formula	symmetry	method	remark	m$_e$* [m_0]
BaSnNb$_2$O$_8$	C2/m, #12	HSE03	doubtful	2.01